bare Mo(110) slab, reaction [C4H9S]* + MoCl5 → Cl* + [C4H9S]MoCl4* at a full inhibitor layer of butanethiol (bound by BuSH → C4H9S* + ½ H2; 5.9 per nm²), less one molecule per cell,, supercell area of 1.54 nm² / r2SCAN+rVV10 / Bader charge of the reacting S atom at the transition state: -0.62 e / Bader charge of the reacting Cl atom at the transition state: -0.64 e